Q: What does r2SCAN meta-GGA give for the (100) cubic GaPt2 surface (space group Fm-3m)?
A: The WF is 5.0 eV.

Task: estimate the r2SCAN, from the optical spectrum result for tetragonal Mg4N20Ti15Zn (space group P4/m).
Answer: ħω_p (Drude) 5.24 eV

Task: estimate the r2SCAN+rVV10 result for the (110) surface of HfGaSb (space group Fdd2).
Answer: specific surface energy 1.4 J/m²

Q: What does r2SCAN+rVV10 give for ZnSeO3 (space group Pnma)?
A: The bulk modulus B0 is 105 GPa.

Q: What does r2SCAN meta-GGA give for the (511) surface of Fe2Ni3Cu (space group Cmmm)?
A: The specific surface energy is 2.2 J/m².

Task: estimate the r2SCAN meta-GGA result for the (131) surface of MgTi2N3 (space group C2/m).
Answer: specific surface energy 1.3 J/m²

Q: What does HSE06 hybrid DFT give for rhombohedral AlO3Rh (space group R3m)?
A: The theoretical Eg (direct) is 3.89 eV.

Q: What does HSE06 hybrid DFT give for monoclinic AlGaRb2Sn4 (space group P21)?
A: The theoretical Eg (direct) is 1.08 eV.